First-principles data

compound & space group & system & functional & remark & result \\
\hline
tetragonal Mo3 W1 & P4/mmm & (100) surface plane, outermost layer half a layer of Mo, subsurface WMo & r²SCAN & - & specific surface energy 3.69 J/m2 \\
tetragonal tritin tetraoxide & P42/mbc & hydrogen at an interstitial site, in the growth environment that most promotes this defect & r²SCAN with HSE06 band edges & - & E_form at the VBM (q = +1) 0.18 eV; E_form at the VBM (q = 0) 2.16 eV; E_form at the VBM (q = -1) 3.47 eV \\
hexagonal Ga3 Zr5 & P63/mcm & neutral gallium vacancy defect, Ga-rich conditions & r²SCAN & - & defect formation energy (no ionic relaxation) 3.34 eV; ΔM_tot -1.8 μB \\
pyrite-type stannic oxide & Pa-3 & niobium dopant on a tin site & HSE06 & - & (+/0) level relative to the valence band maximum 2.57 eV; (+/0) level's depth below the conduction band minimum 0.00 eV \\
cubic Be1 Te4 Zn3 & P-43m & tellurium vacancy defect & HSE06 & further charges may be stable & (2+/0) level relative to the valence band maximum 0.95 eV; (2+/0) level's depth below the conduction band minimum 1.83 eV; (0/2-) level relative to the valence band maximum 1.72 eV; (0/2-) level's depth below the conduction band minimum 1.06 eV \\
monoclinic digallium tritelluride & Cc & tin dopant on a gallium site, 4a site at (0.03, 0.25, 0.5) & r²SCAN+rVV10 with HSE06 band edges & - & zero-phonon line for hole capture in charge state 0 0.76 eV; Franck–Condon shift for hole capture at charge 0 0.26 eV; mean phonon energy ħω for hole capture at q = 0 14 meV; lower bound on the electron–phonon coupling strength (Huang–Rhys S) for hole capture at defect charge 0 18.9; classical NMP hole-capture barrier (initial charge state 0) 0.24 eV; emission peak energy for radiative hole capture in charge state 0 0.50 eV \\
tetragonal chalcocite (cuprous sulfide) & - & fluorine dopant on a sulfur site & r²SCAN with HSE06 band edges & further charges may be stable & zero-phonon line for hole capture in charge state -1 1.10 eV; Franck–Condon shift for hole capture at charge -1 0.16 eV; mean phonon energy ħω for hole capture at q = -1 17 meV; classical NMP hole-capture barrier (initial charge state -1) 1.44 eV; emission peak energy for radiative hole capture in charge state -1 0.95 eV; 300 K emission peak width (FWHM) for capture of a VBM hole by the -1 charge state 0.22 eV \\
Ni3Ge0.5Fe0.5 & Pm-3m & random alloy & r²SCAN & - & average Ni–Ge nearest-neighbor distance 2.50 Å; average Ni–Fe nearest-neighbor distance 2.49 Å \\
gamma′-Fe3PdN & - & (110) surface plane, outermost layer half a layer of Fe, subsurface FePdN & r²SCAN & - & E_vac − EF 4.24 eV \\
CuCr2O4 & I41/amd & (101) surface, ending in Cu over 2 O, from the bulk band edges & HSE06 & - & valence band maximum below the vacuum level 8.12 eV \\
orthorhombic P1 Pt1 Sc1 & Pnma & (210) surface plane, outermost layer P, subsurface Sc & r²SCAN & - & specific surface energy 0.98 J/m2 \\
orthorhombic Ga4 La3 Pt4 & Immm & (001) surface plane, outermost layer half a layer of LaPt2, subsurface La & r²SCAN & - & specific surface energy 1.20 J/m2 \\
1T-hafnium(IV) selenide & P-3m1 & lithium at an interstitial site & r²SCAN+rVV10 with HSE06 band edges & - & (+/0) level relative to the valence band maximum 1.14 eV; (+/0) level's depth below the conduction band minimum 0.01 eV \\
tetragonal hafnium zirconate & I41md & (100) surface plane, outermost layer O, subsurface HfZrO2, from the bulk band edges & HSE06 & - & valence band maximum below the vacuum level 8.42 eV \\
magnesia & - & complex of a gallium dopant on a magnesium site and a nitrogen dopant on an oxygen site & HSE06 & - & binding energy (Ga_Mg⁺ + N_O⁺ -> (Ga_Mg–N_O)²⁺, positive means attraction) -0.37 eV; binding energy (Ga_Mg⁺ + N_O⁰ -> (Ga_Mg–N_O)⁺, positive means attraction) 0.32 eV; binding energy (Ga_Mg⁺ + N_O⁻ -> (Ga_Mg–N_O)⁰, positive means attraction) 1.18 eV; binding energy (Ga_Mg⁻ + N_O⁻ -> (Ga_Mg–N_O)²⁻, positive means attraction) -0.12 eV \\
monoclinic silver(I) metaphosphate & P21/c & hydrogen at an interstitial site, in the growth environment that most promotes this defect & r²SCAN with HSE06 band edges & - & formation energy ΔEf with the Fermi level at the center of the bandgap 1.03 eV \\